Au₃Mn₂ in I4/mmm, +3% biaxial strain in the (001) plane, other dimensions held
functional: TM
density of states within about 0.2 eV of the Fermi energy: 0.398 states/eV per atom
spin polarization near the Fermi level: -21.02 %
maximum spin magnetic moment on a single atom: 3.972 μ_B